Calculations on intermetallic NiRu7 (space group #187) (biaxial ε∥ = -1.5%, (10-10) plane) with WC yield an optical reflectivity at a wavelength of 589 nm of 70.62 %, a refractive index at 589 nm of 4.826, an imaginary part of the refractive index at 589 nm of 5.637, a refractive index at 193 nm of 0.751 and an imaginary part of the refractive index at 193 nm of 2.646.